Calculated properties

MgZnO2 (Pmc21) with Al on 12.5% of the Mg sites (2.6×10²¹ cm⁻³), ordered alloy, periodic array of neutral dopants, at the undoped r2SCAN lattice, no spin-orbit coupling
functional: HSE06 on r2SCAN geometries
remark: not checked against measurements
Fermi energy EF above the conduction-band minimum (CBM): 1.677 eV

c-BN:Si (F-43m) with Si_B on 1.56% of B sites, 1.3×10²¹ cm⁻³, neutral dopants on a regular lattice, r2SCAN cell of the dopant-free crystal, SOC off
functional: LAK on r2SCAN geometries
remark: not checked against measurements
Fermi energy above the conduction band edge for jellium doping of the pure host to the same electron density: 0.468 eV